First-principles data

Crystal  Symmetry  Method  Heat of formation [eV/atom]
CeP  Fm-3m  PBE  -1.5